- La3ThO6I (space group C2/m): DFT-r2SCAN density 6.36 g/cm³, energy above competing phases 25 meV/atom, cohesive energy 6.91 eV/atom
- ordered SrMg0.5Zn0.5SbF (space group P-4m2): DFT-r2SCAN density 5.02 g/cm³, energy above competing phases 9 meV/atom, cohesive energy 3.77 eV/atom
- Nb2Ag2Hg7Pb5S4 (space group Pm): DFT-r2SCAN density 10.01 g/cm³, energy above competing phases 25 meV/atom, cohesive energy 2.78 eV/atom, states at Fermi level 0.26 per eV per atom
- BaMg2N2 (space group P-3m1): r²SCAN+rVV10 density 4.57 g/cm³, energy above competing phases 69 meV/atom, cohesive energy 3.90 eV/atom